Simulation summary

* diffusion of the interstitial O along the Σ5 (310)[001] symmetric tilt grain boundary in fluorite NiSi2: DFT (PBEsol) (remark: not checked against measurements) E_seg relative to the same defect in bulk NiSi2 (negative = bound) -1.59 eV